Simulation summary

DFT-PBE predicts that Ho3FeAl3Si2 (P-62m) has a density of 6.76 g cm⁻³, a decomposition energy ΔE_d (compound minus competing phases) of -17 meV/atom and a total density of states (TDOS) at E_F of 0.38 per eV per atom.
r²SCAN+rVV10 predicts that ordered GdGa0.5Al0.5O3 (R-3) has a maximum local magnetic moment of 6.86 μ_B, a net magnetization of 0.00 T and a ferromagnetic stabilization energy relative to the lowest competing magnetic order of -2 meV per magnetic atom.
r²SCAN linear response predicts that CoMnI4 (P2221) (transition: Néel) has a θ_CW (linear response) of -194 K, an energy width of the spin-wave dispersion from a linear-response (LR) calculation of 36 meV and a spin-wave velocity v_sw from linear-response theory of 11.7 km/s.
PBEsol+DMFT at 600 K with a fixed double counting gives MgMn6In2Ga2Sn2 (P6/mmm) (double counting: fixed, kelvin: 600) a magnetic-ion contribution to the states at the poorer edge of the DMFT gap (0 if there is no gap or a wide band sets it) of 0.0 %.
r²SCAN+U predicts that CuNiF4 (I41md) has a maximum local magnetic moment of 1.73 μ_B, a net magnetization of 0.00 T and a ferromagnetic stabilization energy relative to the lowest competing magnetic order of -22.2 meV per magnetic atom.
the Bethe-Salpeter equation (on r²SCAN's bands) gives BaBO2Cl (P21) (gap: HSE06) a S_1 exciton binding energy (BSE) of 1.668 eV, a splitting between the lowest singlet and the lowest bright exciton of 617 meV, a total oscillator strength per unit volume of the lowest-energy bright exciton of 0.25 per nm³, an oscillator strength f of the lowest-energy bright exciton, maximized over light polarization of 0.7 per nm³ and an E(S_1) − E(T_1) of 154.7 meV.
DFT-r2SCAN gives Li3RhIn2 (Cmmm) a calculated band gap of 0.00 eV.
r²SCAN+U+rVV10 gives Cs2NiCl5 (P4/mmm) a net magnetic moment μ of 0.00 μB per atom.